DFT results

ordered Mo1.5W0.5OsTe4 (P1, #1) by CAM-B3LYP (remark: doubtful: it includes the strain energy of another functional's geometry) => enthalpy of mixing ΔH_mix from the P-1 end members Mo2OsTe4 and W2OsTe4 -2.701 meV/atom
MoWOsTe4 (P-1, #2) by PBEsol+U (remark: doubtful: it includes the strain energy of another functional's geometry) => enthalpy of mixing ΔH_mix from the P-1 end members Mo2OsTe4 and W2OsTe4 -9.178 meV/atom